Within ωB97X-D3(BJ), gaseous SeH(SiH3)⁻ (doublet, anion of: hydrido(silyl)selenium) (remark: the ion is at best metastable) is found to have a net atomic charge of selenium in the Hirshfeld scheme of -0.47 e, a Hirshfeld (stockholder) charge of the terminal H directly attached to the central Se of -0.01 e, a silyl Hirshfeld charge of -0.51 e, an integrated spin density on the Se atom (Hirshfeld partitioning) of 0.30, a Hirshfeld spin density on the terminal H of the central Se atom of 0.01 and an integrated Hirshfeld spin density on the silyl group of 0.69.